Computed values

[rev-vdW-DF2] the reaction SiHN(CH3)2* → SiN(CH3)2* + H* on Si/Ti-terminated C54-TiSi2(131) (axes a < b < c): Si-H distance in the transition state (breaking bond) = 3.17 Å, magnitude of the transition state's imaginary frequency (rigid slab) = 83 cm-1, net Bader charge on the adsorbate in the transition state = -0.65 e, zero-point correction to the forward barrier = -0.08 eV
[rev-vdW-DF2] the reaction SiHN(CH3)2* → SiN(CH3)2* + H* on Ni/Si-terminated NiSi(111): Si-H distance in the transition state (breaking bond) = 2.09 Å, magnitude of the transition state's imaginary frequency (rigid slab) = 292 cm-1, net Bader charge on the adsorbate in the transition state = -0.36 e, zero-point correction to the forward barrier = -0.08 eV
[rev-vdW-DF2] reaction of adsorbed Si₂H₆ with adsorbed I to form adsorbed SiH₃SiH₂ and adsorbed HI on the Si-terminated (112) surface of MoSi₂ in the tetragonal structure: Si-H distance in the transition state (breaking bond) = 1.81 Å, H-I distance in the transition state (forming bond) = 2.02 Å, magnitude of the transition state's imaginary frequency (rigid slab) = 565 cm-1, net Bader charge on the adsorbate in the transition state = -0.27 e, zero-point correction to the forward barrier = -0.10 eV
[rev-vdW-DF2] surface decomposition of SiH₂* to SiH* + H* on the Si termination of NbSi₂(101̄2): Si-H distance in the transition state (breaking bond) = 1.97 Å, magnitude of the transition state's imaginary frequency (rigid slab) = 422 cm-1, net Bader charge on the adsorbate in the transition state = -0.40 e, zero-point correction to the forward barrier = -0.06 eV
[rev-vdW-DF2] SiHCH₃* dissociation to SiCH₃* + H* at the (110) surface of molybdenum (remark: the saddle is mainly another motion than the bond's breaking): Si-H distance in the transition state (breaking bond) = 1.74 Å, magnitude of the transition state's imaginary frequency (rigid slab) = 471 cm-1, net Bader charge on the adsorbate in the transition state = -0.35 e, zero-point correction to the forward barrier = -0.03 eV